Computed values

| Formula | Functional | Remark | Result |
|---|---|---|---|
| loss of one H atom from adsorbed CH3CH2CHC to the surface, forming CH3CHCHC* and H*, on Al-terminated Ni2Al3(10-11) | harmonic transition-state theory on optB88-vdW//rev-vdW-DF2 | the same calculation in rev-vdW-DF2 missed its lab check on barriers | log10(kf/s⁻¹) at 200 °C 3.3; log10(kf/s⁻¹) at 300 °C 5.0; log10(kf/s⁻¹) at 400 °C 6.2; 300 °C reverse rate constant per site at unit coverages, log10(k/s⁻¹) 3.0 |
| reaction TiCpCl3* + H* → TiCl3* + CpH* on Si/Ti-terminated C54-TiSi2(131) (axes a < b < c) | harmonic transition-state theory on r²SCAN+rVV10//rev-vdW-DF2 | the same calculation in rev-vdW-DF2 missed its lab check on barriers; the saddle is only one stage's, and another may be higher; DFT didn't follow the whole path | 200 °C forward rate constant per site at unit coverages, log10(k/s⁻¹) -4.7; 300 °C forward rate constant per site at unit coverages, log10(k/s⁻¹) -1.7; 400 °C forward rate constant per site at unit coverages, log10(k/s⁻¹) 0.4; 300 °C reverse rate constant per site at unit coverages, log10(k/s⁻¹) -8.0 |